crystal; space group; case; functional; remark; result; observed
Ca2CdSb2; Pnma; (010) surface, 9.2 Å film; hybrid DFT (HSE06); -; calculated smallest direct gap 1.114 eV; -
monoclinic Br4 Cl2 K1 Mg1 Sb1; No. 5; -; OFR2; -; energy of formation -1.44 eV/atom; -
triclinic ordered InTe0.5S2.5; No. 1; -; TPSSh; -; calculated band gap 2.56 eV; -
hexagonal ScSe (scandium monoselenide); No. 194; B_i^0, 36-atom cell, Sc-rich; DFT (PBEsol); -; defect formation energy 2.69 eV; -
monoclinic As1 Ga8 P3 Sb4; No. 12; -; MACE-MPA-0 (machine-learned potential); -; bulk modulus 54 GPa; -
monoclinic Ir6 Sc5 Sn1; No. 12; Ir_Sc^0 (site 2 of 3), 24-atom cell, from the pure elements; MACE-MPA-0 (machine-learned potential); -; defect formation energy 3.25 eV; -
orthorhombic Au1 Sb2 Sn1; No. 65; (100) surface plane, 11.8 Å film; hybrid DFT (HSE06); -; density of states within about 0.2 eV of the Fermi level 0.418 states/eV per atom; -
rhombohedral Ca2NH (dicalcium nitride hydride); No. 166; V_Ca^0, 28-atom cell; DFT (PBEsol); -; "net spin moment of the cell 2 μB; largest spin moment on one atom 0.467 μB"; -
A15 Nb3Bi; -; -; DFT (r2SCAN); -; density of states within about 0.4 eV of the Fermi level 0.566 states/eV per atom; -
tetragonal ordered CdS0.4Se0.6; No. 119; (100) surface plane, 6.3 Å film; hybrid DFT (HSE06); -; "mean distance to the nearest neighbour 2.551 Å; distance between the film's outermost nuclei 4.660 Å; shortest distance between two atoms 2.475 Å"; -
URuB4; Cmmm; (010) surface, 9.3 Å film; LDA+SOC; -; density of states within about 0.2 eV of the Fermi level 1.076 states/eV per atom; -
rhombohedral C4 Nb1 Ta2 V1; No. 166; Cr_Nb, 1 in 4; DFT (r2SCAN); doubtful: the cells may be in different spin or electronic states, so their differences needn't come from the stated change; substitution energy 1.41 eV; -
tetragonal Ge1 La1 Mg2 Sn1; No. 107; -; MS-PBEl; -; density of states within about 0.2 eV of the Fermi level 0.442 states/eV per atom; -
tetragonal Ag2 Cu4 Ni1; No. 107; (100) surface plane, 4.1 Å film; DFT (r2SCAN); -; "mean distance to the nearest neighbour 2.480 Å; distance between the film's outermost nuclei 3.045 Å; shortest distance between two atoms 2.316 Å"; -
SrMgZn; P4/nmm; -; DFT (PBEsol); -; energy of formation -0.15 eV/atom; -
tetragonal ordered Ge0.6Si0.4; No. 119; V_Si^0 (site 1 of 2), 30-atom cell, Ge-rich; DFT (PBEsol); -; defect formation energy 2.63 eV; -
monoclinic In2 Ti5; No. 12; Cd_In, 1 in 8; DFT (PBEsol); -; substitution energy 0.59 eV; -
V4GeSiN2; P-6m2; -; r2SCAN+D3(BJ)-ATM+SOC; -; density of states within about 0.2 eV of the Fermi level 0.816 states/eV per atom; -
orthorhombic Cu2 Ge1 S1 Se2; No. 44; (010) surface plane, 11.5 Å film; mBEEF; -; calculated band gap 0.00 eV; -
hexagonal InGaO3; No. 194; P_Ga, 1 in 6; DFT (LDA); -; "calculated widest gap near the Fermi level 1.063 eV; calculated gap between filled and empty levels 0.000 eV"; undoped InGaO3 (β-Ga2O3 type, C2/m): band gap 3.3 eV (approximate)
tetragonal Ca2 Ga3 Ir4 Zn1; No. 115; V_Ir^0 (site 2 of 3), 40-atom cell, from the pure elements; DFT (r2SCAN); -; defect formation energy 1.30 eV; -
tetragonal Au1 Co2 S4; No. 141; V_Au^0, 28-atom cell; hybrid DFT (HSE06); -; density of states within about 0.4 eV of the Fermi level 0.351 states/eV per atom; -
MgTiNi; P4/nmm; neutral Ni-on-Ti antisite, 24-atom cell, from the pure elements; PET-OMat-S (machine-learned potential); -; defect formation energy 0.59 eV; -
monoclinic Ag5 Cu2; No. 12; -; PET-OMAD-S (machine-learned potential); without LO-TO splitting; top optical phonon 217 cm-1; -